At the LDA level, Sc2In3Al3N8 in Cmm2, no. 35 (+2.25% [100]/[001] shear strain) shows a strain-induced change in total energy of 1.717 meV/atom and a shear component of the stress tensor of 1.899 GPa.
According to r2SCAN, ordered Ge0.125Si0.875C in Pm, no. 6 (at the lattice parameters of SnSi7C8) has a CBM effective mass of 0.32 m_0.
At the PBEsol level, Ga2Al2SbPAs2 in Aem2, no. 39 ((010)-plane biaxial strain: -1.5%) shows a reciprocal of the direction-averaged inverse hole effective mass of 0.166 m_0, a strain-induced change in total energy of 5.019 meV/atom and an average of the two in-plane principal stresses (tension taken as positive) of -2.233 GPa.
Experiment gives CaTiO3 (Pnma) a band gap of 3.6 eV (approximate). At the GW (G0W0@PBE) level, CaTiO3 in P4mm, no. 99 shows a computed energy gap of 4.26 eV.
According to MS2, Sr2TiPbO6 in P4/mmm, no. 123 has a CBM effective mass of 0.31 m_0.
According to MACE-MPA-0 (machine-learned potential), Cu7Al2Ga2 in P-6m2, no. 187 (remark: without LO-TO splitting) has a maximum zone-center phonon frequency (no LO-TO splitting) of 334 cm⁻¹.
According to SevenNet-l3i5+D3(BJ) (machine-learned potential), ScZnInO4 in R3m, no. 160 (uniaxial [11-20] strain of -1.6%) has a strain-induced change in total energy of 1.384 meV/atom and a uniaxial stress σ (positive in tension) of -2.170 GPa.
At the r2SCAN+D3(BJ) level, corundum-type In2O3 in R-3c (remark: doubtful) shows a reciprocal of the direction-averaged inverse hole effective mass of 1.663 m_0.
At the PBE+U level, CaGd2Se4 in Pnma, no. 62 shows a heat of formation of -2.17 eV per atom.
According to LDA, 1T-SnSe2 in P-3m1, no. 164 (remark: without LO-TO splitting) has a maximum zone-center phonon frequency (no LO-TO splitting) of 243 cm⁻¹.
At the PBE+rVV10L level, Zn2BiBr in R3m, no. 160 shows an electronic DOS in a window of about ±0.2 eV centered on the Fermi energy of 0.172 states/eV per atom and an average Fermi velocity of 4.033 10⁵ m/s.
At the PBEsol level, WMoN2 in P63/mmc (-1.6% biaxial strain in the (0001) plane) shows a (0001) out-of-plane strain of 0.911 %.
At the PBE level, V3Os3GeSi2 in Ima2, no. 46 shows a highest spin magnetic moment among all atomic sites of 1.160 Bohr magnetons.
When BaTiO3 (tetragonal, P4mm) is measured, the formation enthalpy is -1641 kJ/mol. According to MACE-MPA-0+D3(BJ) (machine-learned potential), cubic BaTiO3 (starting symmetry: Pmmm) has a heat of formation of -3.31 eV per atom.
At the Stillinger-Weber (force field) level, Cd6SSe5 in P3m1 shows a cell volume per atom of 27.2 Å³ per atom.
According to optB88-vdW, HfGeO4 in I41/a (+4.5% shear strain between [100] and [001]) (remark: doubtful) has a reciprocal of the direction-averaged inverse hole effective mass of 1.412 m_0.
At the LDA level, Pd2AuIn in Fm-3m, no. 225 shows an electronic DOS in a window of about ±0.2 eV centered on the Fermi energy of 0.373 states/eV per atom and an average Fermi velocity of 9.138 10⁵ m/s.
According to MACE-MPA-0 (machine-learned potential), CuGaSeTe in Cc has a heat of formation of -0.39 eV per atom.
According to PBEsol, Sb2Mn2O7 in Fd-3m, no. 227 (remark: not the ground state) has a computed energy gap of 0.34 eV.
According to r2SCAN, CdPbSSe in P3m1, no. 156 has a reciprocal of the direction-averaged inverse hole effective mass of 0.690 m_0.
According to PBE, Zr5CuPb3 in P63/mcm (+0.5% biaxial strain in the (0001) plane) has a (0001) out-of-plane strain of -0.269 %.
According to PET-MAD-S 1.6 (machine-learned potential), AlInN2 in R-3m has a cell volume per atom of 10.4 Å³ per atom.
According to PBEsol, CrTiCN in R3m, no. 160 (remark: doubtful) has an electronic DOS in a window of about ±0.2 eV centered on the Fermi energy of 0.665 states/eV per atom.
At the PET-MAD-S 1.6 (machine-learned potential) level, Sn2Ge2STe3 in Cm shows a bulk modulus K of 28 GPa.
According to PBEsol, trigonal Te in P3221 (-1.6% uniaxial strain along [11-20]) has a strain-induced change in total energy of 1.101 meV/atom and a uniaxial stress σ (positive in tension) of -0.578 GPa.
According to PBE+U, Li8NiO5F in P63, no. 173 has a total magnetic moment per atom of 0.00 μB per atom.
In the lab, ZnS (F-43m) shows a = 5.436 Å (β (zincblende)) and a density of 4.1 g/cm³ (β (cubic), theoretical density). According to PBEsol, zinc-blende ZnS has a length of lattice vector a of 5.351 Å, a density of 4.224 g cm⁻³ and an average nearest-neighbor distance of 2.317 Å.
According to CHGNet 0.3.0 (machine-learned potential), Ag5CuGaSn in Pmm2, no. 25 (uniaxial [100] strain of -0.75%) has a strain-induced change in total energy of 0.089 meV/atom and a uniaxial stress σ (positive in tension) of -0.195 GPa.
According to PBEsol, HfTa2 in Fd-3m, no. 227 (remark: without LO-TO splitting) has a maximum zone-center phonon frequency (no LO-TO splitting) of 238 cm⁻¹.
At the PBE level, HfZr2SnO8 in Amm2 (+1% biaxial strain in the (010) plane) shows a cell volume per atom of 11.7 Å³ per atom.
At the PET-OMat-S (machine-learned potential) level, InAlNSb in Pmm2, no. 25 (remark: doubtful: it relaxed to a cell whose proportions differ from the given one's by over 8%) shows a lowest zone-center optical phonon frequency (negative if imaginary) of 53.39 cm⁻¹.
According to PBE, alpha-NiS (uniaxial [1-100] strain of -0.75%) has a strain averaged over the two transverse directions of 0.313 %.